ordered AlP0.6As0.4 (I-4m2, No. 119), (110) biaxial strain, ε = -1.5% by rSCAN => volume per atom 21.0 Å^3/atom
Li13Ge5 (P-3m1, No. 164), at the lattice parameters of Li13Sn5 by DFT-PBE => calculated bandgap 0.00 eV